First-principles data

Task: estimate the r2SCAN meta-GGA result for the (11-20) surface of ScCuOS (R-3m) (5.4 Å film).
Answer: electron affinity (EA) 3.31 eV

Task: estimate the DFT (PBEsol) result for PtPd3Ni4Si8 (Pm).
Answer: electronic density of states near the Fermi level (within about 0.4 eV) 0.265 states/eV per atom

Task: estimate the DFT (PBEsol) result for a LaCoPoO₆(112̄0) slab (P312) (thickness t = 5.2 Å).
Answer: maximum site-projected spin moment 1.145 μ_B

Task: estimate the HISS result for Cr_Hg in stannite Cu₂HgSnTe₄ (1 out of 4).
Answer: calculated largest gap near EF 0.339 eV, calculated energy of the lowest unoccupied state relative to the highest occupied state 0.000 eV, cell spin magnetic moment 4 μ_B and maximum site-projected spin moment 4.108 μ_B

Q: What does HSEsol give for a V₃Cr₂Ru(101) slab (P4/mmm) (thickness t = 8.3 Å)?
A: The electronic density of states near the Fermi level (within about 0.2 eV) is 0.475 states/eV per atom.

Q: What does MACE-MPA-0 (machine-learned potential) give for Fe2Rh3Cu (P-3m1)?
A: The bulk elastic modulus is 192 GPa.

Task: estimate the r2SCAN meta-GGA result for a Ti₂PdCu₂(110) slab (P4/nmm) (thickness t = 4.5 Å).
Answer: electronic density of states near the Fermi level (within about 0.2 eV) 0.758 states/eV per atom

Task: estimate the PET-OMAD-S (machine-learned potential) result for ZrRhCuIn (F4̄3m).
Answer: bulk elastic modulus 149 GPa